DFT results

| Formula | System | Theory | Minimum Ru-O distance from the central atom to a ligand [angstrom] | r_max(Ru–O), central atom to ligand [angstrom] | q_IAO of the central Ru [e] | net Bader charge on the Ru center [e] |
|---|---|---|---|---|---|---|
| gaseous Ru(thd)3 | thd: 2,2,6,6-tetramethyl-3,5-heptanedionato | PBE0-D3(BJ) | 1.986 | 2.009 | 1.27 | 1.72 |